Computed values

RPBE on r2SCAN geometries gives Pt migration by the vacancy mechanism in IrSi in Pnma (on Si's site, paired with a vacancy of Si, axes b < a < c) (remark: not checked against measurements) a binding energy of the solute–vacancy pair (positive values mean binding) of 0.49 eV. PBEsol on r2SCAN geometries gives vacancy-assisted Co migration in ZrSi2 in Cmcm, #63 (on Zr's site, paired with a vacancy of Zr, axes c < a < b) (remark: not checked against measurements) a binding energy of the solute–vacancy pair (positive values mean binding) of 0.75 eV. DFT (r2SCAN) predicts that Cr migration by the vacancy mechanism in Ti2AlC in P63/mmc (on Al's site, paired with a vacancy of Al) (remark: not checked against measurements) has a binding energy of the solute–vacancy pair (positive values mean binding) of 0.05 eV. RPBE on r2SCAN geometries gives vacancy-assisted Hf migration in TaB2 in P6/mmm, #191 (on Ta's site, paired with a vacancy of Ta) (remark: not checked against measurements) a binding energy of the solute–vacancy pair (positive values mean binding) of 0.00 eV.